Simulation summary

α-In₂Se₃-type monolayer of AlInTe₃ (Te-Al-Te-In-Te from the bottom), the polar form is the one with its fourfold metal below, uniform polarization reversal at fixed lattice, starting with the fourfold metal below and sixfold above, s is the path length over all atoms / r2SCAN+rVV10 (remark: not checked against measurements) / height of the middle anion above the metals' mean at s = 2.99 Å -0.23 Å / height of the middle anion above the metals' mean at s = 3.5 Å -0.33 Å / height of the middle anion above the metals' mean at s = 3.89 Å -0.39 Å / height of the middle anion above the metals' mean at s = 4.42 Å -0.45 Å / height of the middle anion above the metals' mean at s = 4.65 Å -0.49 Å / height of the middle anion above the metals' mean at s = 4.9 Å -0.53 Å